1. Ni3CuAl4 [Im-3m]: DFT-HSE06 mean density of states in a window of roughly ±0.4 eV centred on EF 0.253 states/eV per atom
2. ScZr2Fe [P4mm], Zr-site Ta (13-fold site), 1 in 16: DFT-PBEsol mean density of states in a window of roughly ±0.4 eV centred on EF 1.045 states/eV per atom
3. Hf2ZrN [Pnna], neutral Zr interstitial, 32-atom cell: optB88-vdW mean density of states in a window of roughly ±0.4 eV centred on EF 0.640 states/eV per atom
4. YCu4P2 [P42/mnm]: HISS mean density of states in a window of roughly ±0.4 eV centred on EF 0.203 states/eV per atom